Within PBEsol on HSE06 geometries, O on As's site with added H (charge 0; 4.4 Å into the In0.5Ga0.5As from the interface; nearest its centre are H at 0.5 Å, O at 0.5 Å and Ga at 2.1 Å) in a stack of Al₂O₃ film on the As-terminated In₀.₅Ga₀.₅As(001) substrate (remark: atoms' shifts narrowly missed their lab check; one small model of the interface; the alloy is an ordered stand-in) is found to have a defect-induced As 3d core-level binding-energy shift without final-state effects, for an individual atom 3.8 Å from the defect centre of -0.05 eV, a defect-induced As 3d core-level binding-energy shift without final-state effects, for an individual atom 3.9 Å from the defect centre of 0.02 eV, a defect-induced As 3d core-level binding-energy shift without final-state effects, for an individual atom 4.1 Å from the defect centre of -0.01 eV, a defect-induced As 3d core-level binding-energy shift without final-state effects, for an individual atom 4.2 Å from the defect centre of -0.30 eV, a defect-induced initial-state As 3d binding-energy shift for one atom 4.3 Å from the defect center (lower-valued of 2 site types at that distance) of 0.06 eV and a defect-induced ΔE_B(As 3d) (initial state, one atom 4.3 Å from the defect center, higher of 2 distinct values there) of 0.14 eV.